Computed values

With HSE06 hybrid DFT, we obtain for V2RhPd2(1 1 0) surface (I4/mmm) (7.6 Å slab) an electronic density of states near the Fermi level (within about 0.2 eV) of 0.614 states/eV per atom.

With HSE06 hybrid DFT, we obtain for the (110) surface of LaPd2Sn2 (C2/m) (13.0 Å film) an electronic density of states near the Fermi level (within about 0.2 eV) of 0.395 states/eV per atom.